Task: estimate the PBEsol on HSE06 geometries result for the N_O–Si_La center in hexagonal La2O3 (charge +3, spin 1/2, on the O site with 4 La at a mean 2.39 Å, about C1 symmetry, nucleus: N with 1 O at 1.36 Å, 1 Si at 1.82 Å and 2 La at 2.71 to 3.01 Å, part of the defect and with the most spin).
Answer: isotropic part of the nitrogen-14 hyperfine tensor 18.1 MHz, nitrogen-14 anisotropic hyperfine parameter (A∥ − a)/2 29.5 MHz, C_Q(¹⁴N) -4.69 MHz and N↑ − N↓ in the atom's Voronoi cell 0.581 electrons

Q: What does r²SCAN on HSE06 geometries give for Zr on Al's site next to interstitial H in wurtzite AlN (space group P63mc) (charge +1, spin 1/2, about Cs symmetry, nucleus: N with 3 Al at 1.90 to 1.92 Å and 1 Zr at 2.09 Å, 2.19 Å from the atom with the most spin) (remark: this charge is never the stable one; in a test radical the isotropic part was over 25% off the all-electron value)?
A: The isotropic part of the nitrogen-14 hyperfine tensor is 8.02 MHz and the nitrogen-14 anisotropic hyperfine parameter (A∥ − a)/2 is 2.98 MHz.

Q: What does HSE06 give for the N_O–Ti_Zr center in monoclinic ZrO2 (space group P21/c) (charge +2, spin 1/2, on the O site with 3 Zr at a mean 2.09 Å, about C1 symmetry, nucleus: N with 1 O at 1.36 Å, 1 Ti at 2.02 Å and 1 Zr at 2.37 Å, part of the defect and with the most spin)?
A: The isotropic part of the nitrogen-14 hyperfine tensor is 33.3 MHz, the nitrogen-14 anisotropic hyperfine parameter (A∥ − a)/2 is 40.2 MHz, the C_Q(¹⁴N) is -5.70 MHz, the η_Q is 0.62, the N↑ − N↓ in the atom's Voronoi cell is 0.788 electrons and the PAW-sphere s spin population of the atom is 0.022 electrons.

Task: estimate the HSE06 result for Ni_Si in sinoite (Si2N2O) (charge -1, spin 3/2, about C1 symmetry, nucleus: N with 2 Si at 1.68 Å and 1 Ni at 1.88 Å, 1.88 Å from the atom with the most spin, mean of 2 alike).
Answer: isotropic part of the nitrogen-14 hyperfine tensor 12.9 MHz, nitrogen-14 anisotropic hyperfine parameter (A∥ − a)/2 2.06 MHz, C_Q(¹⁴N) -1.69 MHz, η_Q 0.08, N↑ − N↓ in the atom's Voronoi cell 0.195 electrons and PAW-sphere s spin population of the atom 0.015 electrons

Q: What does DD-PBE0 on HSE06 geometries give for Hg on Si's site in beta-Si3N4 (space group P63/m) (charge 0, spin 1, about Cs symmetry, nucleus: N with 3 Si at 1.72 to 1.73 Å, 4.79 Å from the atom with the most spin, mean of 2 alike)?
A: The isotropic part of the nitrogen-14 hyperfine tensor is 2.37 MHz, the nitrogen-14 anisotropic hyperfine parameter (A∥ − a)/2 is 1.69 MHz, the C_Q(¹⁴N) is -2.09 MHz and the N↑ − N↓ in the atom's Voronoi cell is 0.059 electrons.

Task: estimate the HSE06 result for the Sc_Ga–F_i center in hexagonal GaN (charge 0, spin 1/2, about Cs symmetry, nucleus: N with 4 Ga at 1.93 to 1.96 Å, 2.77 Å from the atom with the most spin) (remark: this charge is never the stable one).
Answer: isotropic part of the nitrogen-14 hyperfine tensor 13.3 MHz, nitrogen-14 anisotropic hyperfine parameter (A∥ − a)/2 3.99 MHz, C_Q(¹⁴N) 0.23 MHz, η_Q 0.09, N↑ − N↓ in the atom's Voronoi cell 0.073 electrons and PAW-sphere s spin population of the atom 0.005 electrons

Q: What does DD-PBE0 on HSE06 geometries give for the Mg_B–Va_N center in h-BN (at the measured lattice, charge -1, spin 1/2, about Cs symmetry, nucleus: N with 3 B at 1.46 to 1.55 Å, 1.55 Å from the atom with the most spin, mean of 2 alike)?
A: The isotropic part of the nitrogen-14 hyperfine tensor is -1.60 MHz, the nitrogen-14 anisotropic hyperfine parameter (A∥ − a)/2 is 1.20 MHz, the C_Q(¹⁴N) is 1.16 MHz and the N↑ − N↓ in the atom's Voronoi cell is 0.019 electrons.

Q: What does r²SCAN on HSE06 geometries give for the N_C–O_C center in diamond (C) (charge 0, spin 1/2, about Cs symmetry, nucleus: N with 3 C at 1.44 to 1.46 Å, part of the defect, 2.98 Å from the atom with the most spin) (remark: in a test radical the isotropic part was over 25% off the all-electron value)?
A: The isotropic part of the nitrogen-14 hyperfine tensor is 3.73 MHz and the nitrogen-14 anisotropic hyperfine parameter (A∥ − a)/2 is 0.47 MHz.